α-Al2O3 (space group R-3c), C on Al's site next to interstitial H, charge -1, spin 1/2, about C1 symmetry by PBEsol on HSE06 geometries (remark: this charge is never the stable one) => spin population summed over all Al atoms 0.03 electrons, spin population summed over all C atoms 0.66 electrons, spin population summed over all H atoms 0.03 electrons, spin population summed over all O atoms 0.28 electrons